KNaTl$_{2}$O$_{2}$ [Cm, monoclinic] / PBEsol / bulk modulus 23 GPa
Zr$_{4}$CoPt [I422, tetragonal] / PBEsol / bulk modulus 141 GPa
Co$_{2}$Al$_{3}$ [I4/mmm, tetragonal] / r2SCAN / bulk modulus 161 GPa
Ni$_{3}$AlAg$_{2}$Cu$_{9}$ [Cm, monoclinic] / EAM (force field) / bulk modulus 111 GPa
Sr$_{2}$AlGeAs [P2$_{1}$/m, monoclinic] / PET-OMAD-S (machine-learned potential) / bulk modulus 31 GPa
Co$_{4}$Pd$_{2}$Ni [R3m, rhombohedral] / EAM (force field) / bulk modulus 173 GPa
YGaSe$_{2}$ [R-3m, rhombohedral] / PET-OMat-S (machine-learned potential) / bulk modulus 38 GPa
Pt$_{2}$NiAg [R-3m, rhombohedral] / PBEsol / bulk modulus 218 GPa
LaAl [Cmcm] / r2SCAN / bulk modulus 54 GPa
NiPd3Ti4 [Cm] / EAM (force field) (remark: doubtful) / bulk modulus 130 GPa
Ag₂HgSeI₂ [Cmc2₁] / PBEsol / bulk modulus 27 GPa
Mg$_{3}$ZnGa$_{2}$P$_{2}$N$_{8}$ [P1, triclinic] / PBEsol / bulk modulus 171 GPa
Zr$_{8}$Cu [I4/mmm, tetragonal] / MEAM (force field) / bulk modulus 97 GPa
Co$_{2}$Pt$_{5}$Ni$_{3}$ [C2/m, monoclinic] / PBEsol / bulk modulus 253 GPa
Sn$_{6}$CuAg$_{5}$ [R-3, rhombohedral] / PET-MAD-S 1.6 (machine-learned potential) / bulk modulus 64 GPa
Mg4YAg [Pmma] / PBEsol / bulk modulus 49 GPa